DFT results

| formula | space group | system | functional | remark | result |
|---|---|---|---|---|---|
| BaGeSi | #198 | - | hybrid DFT (HSE06) | - | average volume per atom 26.4 Å3/atom |
| (100)-oriented RbKCaH$_{4}$ surface | I4mm | film thickness 8.8 Å | hybrid DFT (HSE06) | - | E$_{vac}$ − E$_{CBM}$ 0.68 eV |
| ZrNiGe2 | P4/nmm | - | DFT (r2SCAN) | - | cell length a 3.796 Å; c lattice constant 8.974 Å |
| Ag$_3$La$_4$Pd | #25 | - | DFT (PBEsol) | - | D(E) averaged from about 0.4 eV below to about 0.4 eV above E$_F$ 0.998 states/eV per atom |
| Ge$_7$V$_{10}$ | #162 | Al$_{Ge}$ (6-fold site), doped with 7.14% aluminum | r²SCAN+SOC | - | D(E) averaged from about 0.4 eV below to about 0.4 eV above E$_F$ 0.714 states/eV per atom |
| AsNi$_5$Te$_2$ | #139 | atomically thin sheet, 3L | HSE06+D3(BJ) | - | D(E) averaged from about 0.2 eV below to about 0.2 eV above E$_F$ 0.393 states/eV per atom |
| BaCu$_2$Si$_2$Sr | - | (11$\bar{2}$0) slab, slab thickness of about 8 Å | vdW-DF3-opt2 | - | work function 3.42 eV |
| open-framework Si (Si24) | - | Na$_{Si}$ (site 2 of 3), 1 in every 36 substituted | DFT (LDA) | - | net spin magnetisation per cell 0.984 Bohr magnetons; largest local magnetic moment (spin contribution) 0.306 Bohr magnetons |
| HfPtZn | #189 | - | DFT (PBEsol) | - | single-crystal elastic constant C33 176.5 GPa; single-crystal elastic constant C44 78.34 GPa; polycrystalline Poisson's ratio ν (Hill average) 0.352 |
| Al$_2$Ga$_2$Mg(100) surface | #139 | 6.2 Å thick | PBEsol+D3 | - | work function 4.44 eV |
| CaGa$_2$GePd | #107 | Ca$_{Pd}^{0}$, 25-site supercell | r²SCAN+rVV10 | - | D(E) averaged from about 0.4 eV below to about 0.4 eV above E$_F$ 0.268 states/eV per atom |
| Ca$_2$GaPt$_4$Zn$_3$ | #115 | Va$_{Pt}^{0}$ (site 1 of 3), 30-site supercell | AM05 | - | D(E) averaged from about 0.4 eV below to about 0.4 eV above E$_F$ 0.345 states/eV per atom |
| Ag$_3$As$_2$Ca$_3$Sb | #157 | Ag$_{As}^{0}$, 27 atoms per supercell, pure elements as reference | r²SCAN+D4 | doubtful: it includes the strain energy of another functional's geometry | ΔE$_f$ 3.14 eV |
| AgHfZn(11$\bar{2}$0) surface | #187 | 6.8 Å thick | DFT (r2SCAN) | - | D(E) averaged from about 0.2 eV below to about 0.2 eV above E$_F$ 0.905 states/eV per atom |
| Ta4CS5 | C2/m | - | DFT (r2SCAN) | - | average volume per atom 17.3 Å3/atom |
| Cl$_6$InTl | #5 | - | r²SCAN+D3(BJ) | doubtful | orientationally averaged effective hole mass (harmonic average) 1.877 m_0 |
| Ga$_8$Sr$_3$ | #12 | Si$_{Ga}$ (site 2 of 4), 1 in every 24 substituted | DFT (PBEsol) | - | substitutional energy -0.04 eV |
| Ag$_5$Pd$_6$Sn | #10 | Pd$_{Ag}^{0}$ (next to 2 Ag, 8 Pd and 2 Sn), 24-site supercell | hybrid DFT (HSE06) | - | D(E) averaged from about 0.4 eV below to about 0.4 eV above E$_F$ 0.227 states/eV per atom |
| InPd$_4$Sb$_3$ | - | (010) slab, slab thickness of about 11 Å, indexed in the ordered cell, Sb atoms nearest the surface replaced with As | DFT (PBEsol) | - | D(E) averaged from about 0.2 eV below to about 0.2 eV above E$_F$ 0.549 states/eV per atom |
| MnNi3Ga2 | P-3m1 | - | PET-OMat-S (machine-learned potential) | - | average volume per atom 12.2 Å3/atom |
| Sc5In4Ga | P4/mmm | - | DFT (r2SCAN) | - | cell length a 3.199 Å; c lattice constant 21.04 Å |
| Cu$_6$TaTi$_2$(10$\bar{1}$0) surface | #191 | 12.6 Å thick | HISS | - | D(E) averaged from about 0.2 eV below to about 0.2 eV above E$_F$ 0.496 states/eV per atom |
| Ag$_4$Te$_4$Ti | #121 | - | optB88-vdW | - | heat of formation -0.22 eV atom⁻¹ |
| ordered Si$_{0.5}$Ge$_{0.25}$Sn$_{0.25}$ | #24 | - | DFT (r2SCAN) | - | cell length a 5.763 Å; lattice parameter b 5.763 Å; c lattice constant 11.60 Å |
| Pd$_3$RuSc$_4$ | #123 | - | DFT (PBEsol) | without LO-TO splitting | ω$_{max}$(Γ) 315 cm-1 |
| Cd$_3$Se$_3$TeZn | #25 | Va$_{Se}^{0}$ (site 1 of 3), 32 atoms per supercell, pure elements as reference | vdW-DF3-opt1 | doubtful: it includes the strain energy of another functional's geometry | ΔE$_f$ 2.74 eV |
| Co$_3$FePd$_2$(11$\bar{2}$0) surface | #156 | 3.9 Å thick | DFT (LDA) | - | D(E) averaged from about 0.2 eV below to about 0.2 eV above E$_F$ 1.307 states/eV per atom; largest local magnetic moment (spin contribution) 3.059 Bohr magnetons |
| Pd2NiSe4 | Imma | - | DFT (PBEsol) | - | D(E) averaged from about 0.4 eV below to about 0.4 eV above E$_F$ 0.532 states/eV per atom |
| MgZr$_2$ | - | (10$\bar{1}$1) slab, thickness ≈ 14 Å, Cd substituted for the outermost Mg | WC | - | D(E) averaged from about 0.2 eV below to about 0.2 eV above E$_F$ 0.940 states/eV per atom |
| 2H-AlCuO$_2$(10$\bar{1}$0) surface | - | 4.9 Å thick | hybrid DFT (HSE06) | - | calculated band-gap energy 2.78 eV |
| C$_2$N$_3$Ti$_8$(110) surface | #12 | 15.3 Å thick | DFT (PBEsol) | - | calculated band-gap energy 0.00 eV |
| Ta5Ru | P4/mmm | - | MS-PBEl | doubtful: it includes the strain energy of another functional's geometry | heat of formation -0.19 eV atom⁻¹ |